Calculated properties

Formula; Space group; Case; Method; Remark; Result
non-crystalline In-Zn oxide of metal composition In:Zn = 2:1; -; "O atom (bonded to 3 In and 1 Zn; 2.82 Å from the defect) at interstitial H (charge -1; as H on metal; nearest metals In at 1.8 Å, In at 1.8 Å, In at 3.2 Å, In at 3.5 Å and In at 3.6 Å)"; LAK on r2SCAN geometries; "such values missed their lab check; a learned potential made the glass; usually not the lowest form at this charge; includes a lasting rearrangement of the glass"; ¹⁷O quadrupole coupling C_Q (eQV_zz/h) -1.98 MHz
NbN; P-6m2; dissolved Be, rich limits set by the pure elements or spontaneous vacancies, ignoring other compounds; optB86b-vdW on r2SCAN geometries; not checked against measurements; "equilibrium interstitial diffusion activation energy Q in the Nb-rich limit, measured from its lowest-energy site 4.77 eV; equilibrium interstitial diffusion activation energy Q in the N-rich limit, measured from its lowest-energy site 6.16 eV"
gaseous CCl2Br2; -; name: dibromodichloromethane; binary-encounter-Bethe (BEB) theory on G0W0 levels//ωB97X-D3(BJ); not checked against measurements; "total electron ionization cross section at 12 eV 0.469 Å²; total electron ionization cross section at 15 eV 2.90 Å²; total electron ionization cross section at 20 eV 6.98 Å²; total electron ionization cross section at 30 eV 12.3 Å²; total electron ionization cross section at 50 eV 16.3 Å²; total electron ionization cross section at 70 eV 16.8 Å²"
single H-for-Al substitution in the uppermost atomic plane of Al(111); -; H sits at the side of the vacancy, whose formation is included; r2SCAN+rVV10 on rescaled rev-vdW-DF2 geometries; the same calculation in rev-vdW-DF2 missed its lab check on pure metals; "substitution energy E_sub, H on Al site, μ_H = ½ μ(H2, gas), μ_Al = μ(bulk Al) 0.51 eV; segregation energy E_seg with respect to the same type of site at a depth of 4.7 Å (negative if this site is favoured) -0.60 eV"
diamond-cubic Ge; Fd-3m; As on Ge's site next to a vacancy of Ge, in its lowest form at each charge; DFT-HSE06; -; "hydrostatic strain-induced shift in formation energy for charge state q = 0 at ΔV/V = -1.5% -126 meV; hydrostatic strain-induced shift in formation energy for charge state q = 0 at ΔV/V = +1.5% 103 meV; E_f(ε) − E_f(0) for charge state q = 0, biaxial strain ε = -2% in the (001) plane, most favorable orientation -448 meV; E_f(ε) − E_f(0) for charge state q = 0, biaxial strain ε = +2% in the (001) plane, most favorable orientation 56 meV; ΔE_form (-1% strain, uniaxial stress ∥ [110], q = 0, most stable orientation) -180 meV; ΔE_form (+1% strain, uniaxial stress ∥ [110], q = 0, most stable orientation) -9 meV"
bixbyite indium oxide; Ia-3; molybdenum–vacancy defect pair (Mo_In–V_In), on the In site with 6 O neighbours at a mean 2.19 Å and the In site with 6 O neighbours at a mean 2.19 Å, net spin 0 μB at charge +2 and 1 μB at charge +1, in a metastable form at charge +1; DD-r2SCAN; "one charge is never the lowest (negative U); the host also self-traps holes; such values missed their lab check"; 0 K emission peak width (FWHM) for capture of a VBM hole by the +1 charge state 0.45 eV
divanadium nitride; P-31m; silicon hopping between interstitial positions; RPBE on r2SCAN geometries; not checked against measurements; "Em in the (001) plane 2.01 eV; migration barrier in all three dimensions 2.52 eV; formation energy of the highest transition state for Si migration, referenced to bulk Si 5.94 eV"
CH3I* → CH3* + I* on θ-CuAl2(101) (Al/Cu-terminated); -; -; RPBE//rev-vdW-DF2; -; "activation energy (Ea) relative to the adsorbed reactant state 0.86 eV; saddle-point energy with respect to the gaseous reactant 0.90 eV"
monoclinic HfO2; P21/c; In on Hf's site next to Y on Hf's site, charge -1, spin 1/2, about C1 symmetry, nucleus: Hf with 7 O at 2.03 to 2.24 Å, 2.13 Å from the atom with the most spin; PBEsol on HSE06 geometries; this charge is never the stable one; site spin magnetisation (Voronoi-cell integration) -0.009 electrons
zinc selenide; -; lithium–nitrogen defect pair (Li_Zn–N_Se), charge -1, C3v symmetry, local vibrational mode: the 3rd highest of 3, degenerate; DFT-r2SCAN; the cell may be too small; Δω_harm (⁷Li → ⁶Li at the defect) 24.4 cm⁻¹
near-interface As vacancy at Al2O3 on As-terminated In0.5Ga0.5As(001); -; 6.8 Å into the In0.5Ga0.5As from interface 1, the upper As-terminated (001) face of In0.5Ga0.5As against Al2O3, at a site bonded to 2 Ga + 2 In; DFT-HSE06; one site in one model; "total spin magnetisation in charge state -1 0.00 Bohr magnetons; smallest Ga-In spacing across the vacancy for defect charge -1 2.86 Å"
silicon; -; bismuth–carbon defect pair (Bi_Si–C_i), in its lowest form at each charge; DFT-HSE06; -; "lowest diagonal component of the elastic dipole tensor in its principal axes, for charge state +1 and a Fermi level at the valence band edge (positive if it swells the crystal) 5.9 eV; intermediate principal value of the elastic dipole tensor (positive = expansive) for charge state +1, Fermi level at the VBM 13.7 eV; P_max(q = +1, EF = E_VBM), largest eigenvalue of the elastic dipole tensor (positive = expansion) 24.9 eV"
an extra Rh atom in densified amorphous SiO2; -; charge +1, mean over cells; DFT-r2SCAN; the glass is a bond-switching model; "q_Bader(Rh) at the starting point of migration 0.73 e; total magnetization at the starting point of the migration path 2 Bohr magnetons; nearest-neighbor distance of Rh in the initial state of migration 2.36 Å; network deformation energy of the glass in the initial configuration of the diffusion hop 0.36 eV"
AlH(CH3) adsorbed on Al-terminated RuAl(100) precovered with 13.0 F per nm²; -; 1.07 nm² cell; RPBE//rev-vdW-DF2; "the same calculation in rev-vdW-DF2 missed its lab check on clean surfaces; a bond is so stretched that an adsorbate may be little more than its pieces; the layer rearranges into a higher form than its reference, and a lower one may exist"; energy of formation from Al(s) and CH4(g) -2.10 eV
molybdenite (molybdenum disulfide); P63/mmc; rhenium–selenium defect pair (Re_Mo–Se_S), 2H polytype, at the measured lattice, charge -1; DFT-r2SCAN; such values missed their lab check, which had only other elements; "initial-state S 2p core-level binding energy shift relative to the pristine crystal for an atom 2.4 Å from the defect center -0.35 eV; sulfur 2p initial-state core-level shift (CLS) in binding energy with respect to the pristine crystal, for the one atom with the lower value among 2 inequivalent types 2.5 Å from the center of the defect -0.36 eV; initial-state ΔEB(S 2p) w.r.t. perfect crystal (one atom at r = 2.5 Å from defect center, higher-valued of 2 site types at this r) -0.21 eV; initial-state Mo 3d core-level binding energy shift relative to the pristine crystal for an atom 2.6 Å from the defect center -0.30 eV; initial-state Mo 3d core-level binding energy shift relative to the pristine crystal for an atom 2.8 Å from the defect center -0.68 eV; sulfur 2p initial-state core-level shift (CLS) in binding energy with respect to the pristine crystal, for the one atom with the lower value among 2 inequivalent types 3.3 Å from the center of the defect -0.39 eV"
Si2Cl6* → SiCl2SiCl3* + Cl*, Ni/Si-terminated NiSi(111), 1.9 Me-amd nm⁻² precoverage; -; 1.54 nm² cell, Me-amd: N,N'-dimethylacetamidinate; RPBE//rev-vdW-DF2; the search may have missed a lower arrangement of the layer; saddle-point energy with respect to the gaseous reactant 1.49 eV
non-crystalline In-Zn oxide of metal composition In:Zn = 1:2; -; "O atom (bonded to 2 In and 2 Zn; 3.60 Å from the defect) at interstitial H (charge +1; as a hydroxyl; nearest metals Zn at 2.5 Å, Zn at 2.6 Å, Zn at 2.6 Å, Zn at 2.7 Å and Zn at 2.9 Å)"; DFT-r2SCAN; "such values missed their lab check; a learned potential made the glass"; "¹⁷O quadrupole coupling C_Q (eQV_zz/h) 2.35 MHz; quadrupolar asymmetry parameter ηQ 0.59"
the gas-phase ligand exchange Cu(P(CH3)3)(acac) + SiH3N(CH3)2 → Cu(N(CH3)2)(P(CH3)3) + SiH3OC(CH3)(CHC(CH3)(O)); -; acac: acetylacetonate; ωB97X-D3(BJ); -; "length of the newly formed Cu–N bond in the first product 1.83 Å; Mayer bond order of the new Cu-N bond in the first product 0.92; Hirshfeld stockholder charge on the first product's copper atom 0.23 e"
SiI2 adsorbed on Si-terminated Mo3Si(110) precovered with 14.8 N per nm²; -; 1.35 nm² cell; r2SCAN+rVV10//rev-vdW-DF2; "the same calculation in rev-vdW-DF2 missed its lab check on clean surfaces; the surface itself rearranges; the layer rearranges into a lower form than its reference; the layer has a lower arrangement that the search missed; may include a further rebuilding of the surface"; chemisorption or physisorption energy (negative if bound) -0.96 eV
non-crystalline In-Ga oxide of metal composition In:Ga = 1:2; -; Ga atom (bonded to 4 O at 1.80 to 1.88 Å), defect-free, quenched sample 8; DFT-r2SCAN; "such values missed their lab check; a learned potential made the glass"; "⁷¹Ga quadrupolar coupling constant C_Q 21.9 MHz; quadrupolar asymmetry parameter ηQ 0.43"
HfO2/SiO2 gate stack on Si0.5Ge0.5(001) biaxially strained to Si; -; "O atom (bonded to 2 Si at 1.65 to 1.66 Å with an angle of 142°; 2.1 Å from the defect's centre; 0.1 Å into the Si0.5Ge0.5 from the Si0.5Ge0.5/SiO2 interface at the channel's upper face) at a Si dangling bond (backed by one Ge, one O and one Si) with added F (charge 0; 0.2 Å into the Si0.5Ge0.5 from the Si0.5Ge0.5/SiO2 interface at the channel's upper face) in a stack"; DFT-HSE06; "one small model of the interface; the alloy is an ordered stand-in"; ground-state intrinsic atomic orbital charge q_IAO of O -0.89 e
AlSb (F-43m) with Si on 1.56% of the Al sites (2.7×10²⁰ cm⁻³); -; periodic array of neutral dopants, at the undoped r2SCAN+rVV10 lattice, no spin-orbit coupling; TASK on r2SCAN geometries; not checked against measurements; "mag. moment/dopant 0.82 Bohr magnetons; μ(Si) 0.13 Bohr magnetons; spin magnetic moment on the atoms coordinating Si 0.21 Bohr magnetons"
the reaction Cu(hfac)(cod)(g) + 1/2 SiH(CH3)3(g) → Cu(s) + 1/2 Si(CH3)3(OC(CF3)(CHC(CF3)(O)))(g) + 1/2 Hhfac(g) + cod(g); -; Hhfac: hexafluoroacetylacetone (enol), cod: 1,5-cyclooctadiene, hfac: hexafluoroacetylacetonate; r2SCAN+rVV10//rev-vdW-DF2; this method missed its lab check, putting depositions too far uphill; "reaction energy from total electronic energies -0.25 eV; Gibbs free energy of reaction at 200 °C and 1 bar partial pressure of each gas -0.71 eV; Gibbs free energy of reaction at 300 °C and 1 bar partial pressure of each gas -0.80 eV; Gibbs free energy of reaction at 400 °C and 1 bar partial pressure of each gas -0.90 eV"
non-crystalline Ga-Zn oxide of metal composition Ga:Zn = 5:1; -; "O atom (bonded to 2 Ga and 1 Zn; 3.18 Å from the defect) at an O vacancy holding one H (charge +1; as H on metal; the missing O was bonded to 3 Ga; nearest metals Ga at 1.7 Å, Ga at 2.3 Å, Ga at 2.5 Å, Ga at 2.9 Å and Ga at 3.3 Å)"; HSE06 on r2SCAN geometries; "such values missed their lab check; a learned potential made the glass"; ¹⁷O quadrupole coupling C_Q (eQV_zz/h) 6.54 MHz